Calculated properties

Compound & Space group & Case & Method & Remark & Result & expt. \\
\hline
HfSeH2 & R-3m & (0001) in-plane biaxial strain of -3%, no out-of-plane cell relaxation & HSE06+D3 & - & lowest zone-centre optic mode frequency (negative when imaginary) 50.44 cm-1 & - \\
GeAs & I4mm & - & DFT (PBEsol) & - & density of states within about 0.4 eV of the Fermi energy 0.276 states/eV per atom; maximum zone-centre vibrational frequency of the computational cell 224.4 cm-1 & - \\
chalcopyrite silver gallium telluride & - & - & SCAN & - & computed electronic band gap 0.47 eV & band gap = 1.32 eV (chalcopyrite, 300 K) \\
MnZn2CoSe4 & P-42m & under uniaxial strain of +0.75% in the [001] direction & hybrid DFT (HSE06) & - & mean lateral strain ε_lat -0.156 % & - \\
HfZr2VN4 & Pmmm & - & DFT (PBEsol) & - & volume per atom 11.0 Å³/atom & - \\
CsNO2 & Cm & - & hybrid DFT (HSE06) & - & computed electronic band gap 4.53 eV & - \\
K2Pd3Se4 & Fmmm & - & r²SCAN+D3(BJ) & doubtful & ⟨ε∞⟩ 7.834; orientationally averaged refractive index in the long-wavelength limit 2.799 & - \\
Na2AcYTe3S & Pm & - & hybrid DFT (HSE06) & - & hole conductivity effective mass (directional harmonic mean) 0.469 m₀ & - \\